DFT results

r2SCAN with hybrid band edges predicts that an a-Zr0.7P0.3O2.15 gate dielectric on 4H-SiC (remark: a learned potential made the glass) has a valence band discontinuity (barrier for holes) of 2.36 eV.

r2SCAN+rVV10 with HSE06 band edges predicts that Fm-3m Rb2PtCl6(110) on Fd-3m Ge(110), fit 2 has a barrier height for holes going from the film to the substrate of -2.00 eV and a barrier height for electrons going from the substrate to the film of 0.340 eV.

r2SCAN+rVV10 with HSE06 band edges gives tetragonal Cu2CdSnS4(001) with a pyrite CoS2(100) overlayer (remark: this method failed a lab check: a barrier's change between two metals on one substrate) a φBn of 0.396 eV and a φBp of 0.674 eV.

r²SCAN predicts that Cu2InGaTe4 [I-4] has a formation energy of -0.35 eV/atom.

r2SCAN+rVV10 with HSE06 band edges predicts that anti-bixbyite Mg3P2(110) covered by cubic MgRh2O4(110) has a barrier height for holes going from the film to the substrate of -0.768 eV and a barrier height for electrons going from the substrate to the film of 0.118 eV.

r2SCAN+rVV10 with HSE06 band edges predicts that cubic BAs(110) covered by cubic BaZrO3(110) has a barrier height for holes going from the film to the substrate of -4.19 eV and a barrier height for electrons going from the substrate to the film of -1.27 eV.

r2SCAN+rVV10 with HSE06 band edges predicts that the MoS2/WTe2 vdW heterojunction has a barrier height for electrons going from the bottom layer to the top layer of -0.519 eV.

r2SCAN+rVV10 gives cubic TaN(100) deposited on hexagonal Ru(10-10) a work of separation (WoS) of 4.19 J m⁻², a minimum distance across the interface d_min of 2.35 angstrom and a contact potential difference V_CPD of -1.86 eV.